Simulation summary

We ran PBEsol ΔSCF on r²SCAN+rVV10 geometries on a surface Si atom (bonded to H and 2 Si, and to O of the adsorbate; 0.3 Å above the adsorbate-free surface's top heavy atom; one of 2 alike) beside reacted RuO4 (split into HO3Ru (with H from the slab, on Si) and O (on Si)) on H-terminated Si(110) (one H per top-layer Si atom) (coverage 0.80 per nm²) (remark: its lab check passed, but had no case like this; other products may be lower) and found that its binding energy E_b of the silicon 2p3/2 level with respect to the vacuum level of the surface without adsorbates (calibrated to one measured line) is 104.62 eV and its Si 2p3/2 BE shift from the substrate signal is 0.59 eV.